Calculated properties

We ran r2SCAN+rVV10 on PdBr4Cl [P-1] and found that its energy above the convex hull is 90 meV/atom, its cohesive energy per atom is 2.16 eV/atom and its density ρ is 4.30 g/cm^3.
When Na₂CuRhCl₆ [R3, no. 146] is calculated with r2SCAN, the in-plane (ab) hole effective mass is 1.7 m0 and the hole effective mass along the c axis is 2.3 m0.